DFT results

Crystal; Case; Theory; Remark; Result
Zn impurity on the Ga site at the Pt(001)/GaAs(001) interface; at a coverage of 0.78 × 10¹⁴ atoms cm⁻²; DFT (r2SCAN); "the reference site may not be converged; an idealized interface; this method failed its lab check on Si and Ge"; interface segregation energy with respect to a bulk-like site in GaAs -0.40 eV
Ga-site Zn at the interface of TiN(111) with GaN(10-10); at a coverage of 0.76 × 10¹⁴ atoms cm⁻²; DFT (r2SCAN); "the reference site may not be converged; an idealized interface; this method failed its lab check on Si and Ge"; interface segregation energy with respect to a bulk-like site in GaN -1.13 eV
NiSi(212)/Si(001) contact with N dopant atoms on interfacial Si sites; at a coverage of 1.69 × 10¹⁴ atoms cm⁻²; DFT (r2SCAN); "another sort of site lies lower; the contact is strongly strained; the reference site may not be converged; an idealized interface; this method failed its lab check"; "segregation energy from bulk Si -1.34 eV; interface segregation energy with respect to a bulk-like site in NiSi -2.90 eV; partitioning energy (bulk NiSi minus bulk Si) 1.57 eV"
Y in place of Ni at the interface of NiSi0.5Ge0.5(10-1) on Si0.5Ge0.5(111); 1.88×10¹⁴ per cm²; DFT (r2SCAN); "another sort of site lies lower; a lone dopant may differ; an idealized interface; this method failed its lab check"; "interface segregation energy with respect to a bulk-like site in NiSi0.5Ge0.5 -2.05 eV; ΔφBn, doped minus clean interface -0.10 eV"
Te-for-As or Te-for-P substitution at the heterointerface of In0.5Al0.5As on (001)-oriented InP; at a coverage of 1.43 × 10¹⁴ atoms cm⁻²; hybrid DFT (HSE06); -; "interface segregation energy with respect to a bulk-like site in InP -0.01 eV; interface segregation energy with respect to a bulk-like site in In0.5Al0.5As -0.08 eV; solute energy within In0.5Al0.5As referenced to that within InP 0.07 eV"
interstitial sodium at the interface of germanium grown on (110)-oriented silicon; at a coverage of 1.59 × 10¹⁴ atoms cm⁻²; hybrid DFT (HSE06); -; "segregation energy from bulk Si -0.35 eV; segregation energy from bulk Ge 0.02 eV; transfer energy from bulk Si to bulk Ge -0.36 eV"
substitutional As on Ge or Si sites at the Si/Si0.75Ge0.25(001) heterointerface; at a coverage of 1.66 × 10¹⁴ atoms cm⁻²; hybrid DFT (HSE06); the alloy is an ordered stand-in; "interface segregation energy with respect to a bulk-like site in Si0.75Ge0.25 0.00 eV; segregation energy from bulk Si -0.01 eV; partition energy ΔE (in Si − in Si0.75Ge0.25) 0.00 eV"
S in place of Si at the interface of C49-TiSi2(021) on Si(110); 0.6×10¹⁴ per cm²; DFT (r2SCAN); "another sort of site lies lower; the contact is strongly strained; an idealized interface; this method failed its lab check"; "segregation energy from bulk Si -2.33 eV; difference in dopant formation energy, interface minus bulk C49-TiSi2 -1.35 eV"
NiGe(101)/Ge(111) contact with Sb dopant atoms on interfacial Ge sites; at a coverage of 1.79 × 10¹⁴ atoms cm⁻²; DFT (r2SCAN); "the reference site may not be converged; an idealized interface; this method failed its lab check"; "segregation energy from bulk Ge -1.25 eV; interface segregation energy with respect to a bulk-like site in NiGe -0.56 eV; partitioning energy (bulk NiGe minus bulk Ge) -0.69 eV"
substitutional Sc on the Ti site at the TiSi(111)/Si(001) interface; at a coverage of 1.12 × 10¹⁴ atoms cm⁻²; DFT (r2SCAN); "an idealized interface; this method failed its lab check"; "interface segregation energy with respect to a bulk-like site in TiSi -0.70 eV; ΔφBn, doped minus clean interface 0.01 eV"
interstitial Cu at the GaAs/Ge(110) interface; at a coverage of 1.46 × 10¹⁴ atoms cm⁻²; DFT (r2SCAN); another sort of site lies lower; "segregation energy from bulk Ge -0.02 eV; interface segregation energy with respect to a bulk-like site in GaAs -0.22 eV; partitioning energy (bulk GaAs minus bulk Ge) 0.20 eV"
interfacial gallium impurity on silicon lattice sites, NiSi2(110) on Si(110); at a coverage of 1.59 × 10¹⁴ atoms cm⁻²; hybrid DFT (HSE06); "the reference site may not be converged; an idealized interface; the same calculation in r2SCAN failed its lab check"; "segregation energy from bulk Si -1.31 eV; interface segregation energy with respect to a bulk-like site in NiSi2 0.08 eV; partitioning energy (bulk NiSi2 minus bulk Si) -1.38 eV"
P in place of Si at the interface of Er3Si5(0001) on Si(111); 1.3×10¹⁴ per cm²; hybrid DFT (HSE06); "a lone dopant may differ; an idealized interface; the same calculation in r2SCAN failed its lab check"; "segregation energy from bulk Si -0.86 eV; interface segregation energy with respect to a bulk-like site in Er3Si5 0.03 eV; partitioning energy (bulk Er3Si5 minus bulk Si) -0.89 eV"
substitutional Pd on the Ni site at the NiSi(010)/Si(001) interface; at a coverage of 1.69 × 10¹⁴ atoms cm⁻²; DFT (r2SCAN); "an idealized interface; this method failed its lab check"; "interface segregation energy with respect to a bulk-like site in NiSi -0.39 eV; ΔφBn, doped minus clean interface -0.01 eV"
C49-TiSi2(010) contact on Si0.5Ge0.5(001) with C at the Ge or Si site of the interface; at a coverage of 1.62 × 10¹⁴ atoms cm⁻²; hybrid DFT (HSE06); "another sort of site lies lower; a lone dopant may differ; an idealized interface; the same calculation in r2SCAN failed its lab check"; "interface segregation energy with respect to a bulk-like site in Si0.5Ge0.5 -0.75 eV; difference in dopant formation energy, interface minus bulk C49-TiSi2 -0.80 eV; partition energy between C49-TiSi2 and Si0.5Ge0.5 (E in C49-TiSi2 minus E in Si0.5Ge0.5) 0.05 eV; ΔφBn, doped minus clean interface -0.02 eV"
Sb-for-As or Sb-for-P substitution at the heterointerface of In0.5Ga0.5As on (001)-oriented InP; at a coverage of 0.72 × 10¹⁴ atoms cm⁻²; DFT (r2SCAN); -; "interface segregation energy with respect to a bulk-like site in InP -0.03 eV; interface segregation energy with respect to a bulk-like site in In0.5Ga0.5As 0.04 eV; change in the band offsets of In0.5Ga0.5As relative to InP 0.00 eV"